Crystal & Symmetry & System & Method & Workfunction [eV] \\
\hline
GaBAs₂(112̄0) surface & P3m1 & 5.6 Å slab & PBE & 4.80 \\
FeCoB₂(010) surface & Amm2 & 7.2 Å slab & PBE & 4.79 \\